Simulation summary

1. orthorhombic BaCu4Sr2 in #71: PET-OMat-S (machine-learned potential) lowest zone-center optical phonon frequency (negative if imaginary) 58.47 cm⁻¹
2. tetragonal Fe2GaMn in #123: DFT (PBEsol) net spin moment 1.48 μB/atom